formula  space group  system  method  result  experiment
Nb5W3  R-3m  (11-20) surface  DFT-r2SCAN  E_surf 2.69 J/m2  -
Sc3Se3S  I4132  -  r2SCAN+rVV10  formation energy -2.02 eV per atom  -
Ni2In-type CaF2  P63/mmc  (11-23) surface  r2SCAN+rVV10  E_surf 0.36 J/m2  CaF2 (Fm-3m): surface energy 0.45 J/m² (298 K)
Rh2SnSi  Pmmn  -  DFT-r2SCAN  calculated band gap 0.00 eV  -